gaseous AlMe(OSiH3)⁻, anion of: methyl(siloxo)aluminium by ωB97M-V//ωB97X-D3(BJ) => spin multiplicity of the ground state 1
C2H5 adsorbed on W(110) by rev-vdW-DF2 (remark: this method missed its lab check) => formation energy relative to CH4(g) and H2(g) 0.39 eV
amorphous Hf2Si2O5N2, reaction Hf-O + HF → Hf-F + H-O of one molecule with one Hf-O bond, at one 1.89 Å bond picked as typical, with the attacked Hf bonded to 3 O and 2 N, and the leaving O to 1 Si and 1 Hf at an angle of 157° to the bond by rev-vdW-DF2 on r²SCAN+rVV10 geometries (remark: the same calculation in r2SCAN+rVV10 missed its lab check on reaction energies; a learned potential made the glass; the search is unsure in glasses with a metal; the attacked bond doesn't fully break) => product-state energy with the free molecule plus empty glass as the zero of energy (negative = more stable) -0.16 eV
clean TiN(100) surface, reaction MoCl5 → MoCl5* (between the inhibitors) at a full inhibitor layer of aniline (bound by aniline → C6H6N* + ½ H2; 4.5 per nm²), 1.78 nm² supercell, gas pressure 10 Pa by transition-state theory on optB88-vdW//r²SCAN+rVV10 (remark: not checked against measurements; from a constrained structure, not a true saddle; its electronic state is in doubt; the adsorbed precursor is ionized, so this holds only at about one per cell; the product can fall back, so it assumes a further step that takes 1 s; the top may be a constrained point on the way into the layer; with estimated vibrations) => log10 of the net rate per site in s⁻¹ at 250 °C, ignoring competing reactions -4.4, log10 of the net rate per site in s⁻¹ at 400 °C, ignoring competing reactions -5.2, log10 of the net rate per site in s⁻¹ at 550 °C, ignoring competing reactions -7.0
OH-terminated m-ZrO2(-111) (4.5 bridging OH nm⁻²), C atom (in C4H13N2OZr; bonded to 3 H and N; one of 4 alike) of the adsorbed product of the step O-Zr(NMe2)3* + H2O → O-Zr(NMe2)2(OH)* + HNMe2 (earlier: Zr(NMe2)4 binds at O-H and loses NMe2 as HNMe2), adsorption density 0.75 nm⁻² by r²SCAN on r²SCAN+rVV10 geometries (remark: the product may have lower forms) => Q_Bader of C (ground state) 0.33 e, Bader atomic charge q(C) in the core-hole final state, hole charge counted -0.78 e, core-hole-induced increase in the adsorbate's Bader electron count (overestimates CT) 0.15, highest minus lowest initial-state C 1s core-level shift (CLS) among like atoms 0.13 eV
pseudomorphic Co on Al(110) by rev-vdW-DF2 (remark: the same calculation in r2SCAN+rVV10 missed its lab check on wetting) => energy to add 2 monolayers together from the unstrained bulk metal, per cell with one atom in each 1.00 eV
SiCl3I adsorbed on Si-terminated TaSi2(10-12) by optB88-vdW//rev-vdW-DF2 (remark: the same calculation in rev-vdW-DF2 missed its lab check) => energy of adsorption (negative = exothermic) -0.61 eV, formation energy relative to HCl(g), SiH4(g), HI(g) and H2(g) -3.70 eV
electron-impact production of I⁺ from gaseous AsI with neutral As and 2 free electrons in the final state by PBE0-D3(BJ)//ωB97X-D3(BJ) (remark: not checked against measurements) => 0 K thermochemical threshold energy 12.58 eV
AlHf (space group #63), vacant Hf site (Va_Hf) by RPBE (remark: the same calculation in r2SCAN missed its lab check on diffusion in compounds) => effective formation energy at 300 °C and exact stoichiometry 2.69 eV
CHF3/Cu2O(111), clean surface, undissociated, 0.81 molecules/nm² by ωB97M-V//r²SCAN+rVV10 (remark: not checked against measurements; the surface is metastable, as it has a lower form) => adsorption energy, defined as E(adsorbate/surface) − E(surface) − E(free adsorbate) -0.39 eV
the gas-phase reaction AlBr3 + HF → AlFBr2 + HBr by PBE0-D3(BJ) => reaction enthalpy change, ΔH_rxn (298 K) -14.9 kJ mol⁻¹, ΔS(298 K, 1 bar) for the reaction 13 J/(mol K)
the reaction CNC(CH2)NC* → CH2CNC* + CN* on Ni(111) by r²SCAN+rVV10//rev-vdW-DF2 (remark: not checked against measurements) => reaction energy E_rxn, non-interacting separate adsorbates 0.40 eV
Ni(iPr-amd)2 adsorbed on Al/Ni-terminated NiAl(110) precovered with 0.6 iPr-amd per nm², 1.64 nm² cell, iPr-amd: N,N'-diisopropylacetamidinate by rev-vdW-DF2 (remark: this method missed its lab check on clean surfaces) => energy of adsorption (negative = exothermic) -1.09 eV
amorphous mixed oxide of indium, gallium and zinc in the atomic proportions 2:1:1, Ga atom (bonded to 5 O at 1.87 to 2.02 Å), non-defective cell, melt-quench realization 3 by DFT-r2SCAN (remark: such values missed their lab check; a learned potential made the glass; the sign means little, as η is near 1) => ⁷¹Ga NMR quadrupolar coupling parameter C_Q 16.8 MHz, electric field gradient asymmetry parameter 0.93
interstitial O in amorphous In-Ga-Zn oxide (In:Ga:Zn = 1:1:2), at a site where it rests at charge 0 as a peroxide ion, with O bonded to Zn at 1.98 Å, In at 2.30 Å, In at 2.33 Å, and O bonded to Zn at 2.05 Å, Zn at 2.30 Å by DFT-HSE06 (remark: a learned potential made the glass; not checked against measurements, and a related check on crystals missed; the RPA puts such levels lower in energy; one site in one model) => charge-state transition level (0/2-) under the CBM 1.33 eV
Sc-doped layered hexagonal AlN (41.7% of cation sites, layers held flat), in-plane lattice fixed to that of wurtzite (0001) at -2% biaxial strain, one Al28Sc20N48 special quasirandom structure by r²SCAN+rVV10 => effective CN of Al 3.3, average bond distance of Al to its bonded neighbors 1.825 Å, effective CN of Sc 4.1, average bond distance of Sc to its bonded neighbors 2.015 Å, effective CN of N 3.4, average bond distance of N to its bonded neighbors 1.885 Å
bixbyite Y2O3, Hf replacing Y (Hf_Y), ground-state configuration in each charge state by DFT-HSE06 (remark: the supercell may bias an open shell's anisotropy; not checked against measurements) => lowest principal value of the force dipole tensor at defect charge q = 0 (positive when it dilates the crystal) -6.9 eV, middle principal value of the elastic dipole tensor P_ij at q = 0 (positive = expands the crystal) -4.4 eV, maximum eigenvalue of the elastic dipole tensor P_ij for q = 0 (positive = expansive) -2.3 eV
wurtzite ZnO (space group P63mc), Ru on Zn's site, in its lowest form at each charge by DD-r²SCAN (remark: not checked against measurements) => relaxation volume in charge state +1 with the Fermi level at the valence band maximum 8.1 Å^3, relaxation volume for q = +1, E_F at the CBM 10.6 Å^3, formation energy shift per percent of tensile biaxial (001) strain, q = +1, at E_F = E_V -96 meV/%, strain coefficient of the formation energy for uniaxial stress along [100], tension positive, charge state q = +1, E_F = VBM -26 meV/%
corundum (Al2O3), P replacing O (P_O), overall spin moment 0 μB when the defect charge is +7, 1 μB when it is +6 by HISS (remark: it has rearranged away from the named sites; one charge is never the lowest (negative U); the same atoms are lower as another defect; an unsure charge correction; such values missed their lab check) => Franck–Condon energy E_FC in final charge state +7, from the ground-state geometry of initial charge state +6 1.97 eV, mean number of phonons emitted (Huang–Rhys factor) on relaxing in charge state +7 from the charge +6 geometry 35, effective vibrational quantum ħΩ at charge +7 along the generalized coordinate Q between charge states +7 and +6 50 meV, Franck–Condon energy E_FC in final charge state +6, from the ground-state geometry of initial charge state +7 1.76 eV, mean number of phonons emitted (Huang–Rhys factor) on relaxing in charge state +6 from the charge +7 geometry 33, effective vibrational quantum ħΩ at charge +6 along the generalized coordinate Q between charge states +7 and +6 46 meV
gas-phase dissociation YCp2⁺ → YCp⁺ + Cp by ωB97M-V//ωB97X-D3(BJ) (remark: not checked against measurements) => dissociation energy D_0 4.97 eV
amorphous SiBCN with 8 at.% H (Si28B24N54C8H10 model), one He atom, at one cell's bottleneck, in a ring of 3 Si, 4 B, 1 C and 6 N atoms, centred 1.46 Å from the nearest atom of the undisturbed glass, closest contact He to H 1.74 Å, at the transition state by r²SCAN+rVV10 (remark: the glass is a bond-switching model) => highest harmonic vibrational wavenumber of the guest in the rigid glass 590 1/cm, 2nd highest harmonic frequency from the guest-only partial Hessian 260 1/cm
CCHCH2CHCCH2CH2CO* → CCHCH2CHCCHCH2CO* + H* on Ir(111) by RPBE//rev-vdW-DF2 => activation energy from the adsorbed reactant 1.08 eV
gaseous PdCp(OH), name: (cyclopentadienyl)(hydroxo)palladium by ωB97M-V without VV10//ωB97X-D3(BJ) (remark: a ground state's spin is unsure) => total dipole moment 3.05 D
amorphous InGaZnO4 with 6.9 OH per nm², Cl atom (bonded to Mo, and to Ga of the surface; accepting an H bond from O) of intact adsorbed MoO2Cl2, coverage 0.86 per nm² by r²SCAN on r²SCAN+rVV10 geometries (remark: one small patch, and a learned potential made the glass; the surface is metastable, as it has a lower form; partly dissociated, with a bond stretched by over 18%; at best metastable, as a reacted form is lower; a bond of the surface opens) => Q_Bader of Cl (ground state) -0.67 e, Bader atomic charge q(Cl) in the core-hole final state, hole charge counted 0.03 e, core-hole-induced increase in the adsorbate's Bader electron count (overestimates CT) 0.24